Simulation summary

Crystal	Functional	Result
In$_{0.8125}$Ga$_{0.1875}$As/In$_{0.1875}$Al$_{0.8125}$As$_{0.625}$Sb$_{0.375}$ interface, (001) orientation, at the in-plane lattice constant of InP	HSE06 + spin-orbit coupling	conduction band offset ΔE$_{c}$ (positive if lower in In$_{0.8125}$Ga$_{0.1875}$As) 1.09 eV; valence band offset ΔE$_{v}$ (positive if lower in In$_{0.1875}$Al$_{0.8125}$As$_{0.625}$Sb$_{0.375}$) 0.0698 eV; computed bandgap of In$_{0.8125}$Ga$_{0.1875}$As 0.421 eV; computed bandgap of In$_{0.1875}$Al$_{0.8125}$As$_{0.625}$Sb$_{0.375}$ 1.59 eV
In0.6875Ga0.3125As/In0.3125Al0.6875As on InP(001)	HSE06 + spin-orbit coupling	conduction band offset ΔE$_{c}$ (positive if lower in In$_{0.6875}$Ga$_{0.3125}$As) 0.895 eV; valence band offset ΔE$_{v}$ (positive if lower in In$_{0.3125}$Al$_{0.6875}$As) 0.337 eV; computed bandgap of In$_{0.6875}$Ga$_{0.3125}$As 0.477 eV; computed bandgap of In$_{0.3125}$Al$_{0.6875}$As 1.71 eV